According to rSCAN, rhombohedral ordered In0.5Ga0.5AlO3 in R3, #146 (at 7.5 gigapascals) has a calculated electronic band gap of 4.23 eV.